DFT results

r²SCAN gives Ti2Co4GaGe (space group R-3m, no. 166) an electrons per atom (filled shells, Ti 3d) of 3.0, a band centre from the Fermi level (filled shells, Ti 3d) of -2.54 eV, an electrons per atom (filled shells, Co 3d) of 7.9, a band centre from the Fermi level (filled shells, Co 3d) of -2.13 eV, an electrons per atom (filled shells, Ga 4s) of 1.2 and a band centre from the Fermi level (filled shells, Ga 4s) of -7.78 eV.
r²SCAN gives YHf4Ru5 (space group P4/mmm, no. 123) an interband ε2 (3 eV) of 16 and an interband ε2 (5 eV) of 12.
r²SCAN gives MgNb2Se4 (space group C2/m) an elastic constant (C11) of 124 GPa, an elastic constant (C12) of 38.6 GPa, an elastic constant (C13) of 40.8 GPa, an elastic constant (C22) of 141 GPa, an elastic constant (C23) of 49.1 GPa and an elastic constant (C33) of 150 GPa.
r²SCAN gives Fe3Co2 (space group I4/mmm, no. 139) an elastic constant (C11) of 296 GPa, an elastic constant (C12) of 155 GPa, an elastic constant (C13) of 144 GPa, an elastic constant (C33) of 287 GPa, an elastic constant (C44) of 138 GPa and an elastic constant (C66) of 141 GPa.
r²SCAN predicts that Ti5MoGa3 (space group P6_3/mcm, no. 193) has a magnetisation of 0.089 T and a spin polarisation at Fermi level of -32 %.
r²SCAN predicts that WMnAl (space group I4mm) (remark: metallic, and in good metals electrons carry most of the heat) has a bulk over shear modulus of 1.47, a longitudinal sound speed of 5.57 km/s, a transverse sound speed of 3.33 km/s, a mean sound speed of 3.68 km/s, a Debye temperature of 461 K and a minimum lattice thermal conductivity of 1.2 W/(m K).
r²SCAN gives Zr4AuC2 (space group Cmcm, no. 63) a field gradient Vzz (C) of -0.22 ×10²¹ V/m² and a field gradient's asymmetry (C) of 0.23.
r²SCAN gives Sc6Pd5Sb (space group Cmmm, no. 65) an electrons per atom (filled shells, Sb 5p) of 4.0 and a band centre from the Fermi level (filled shells, Sb 5p) of -3.69 eV.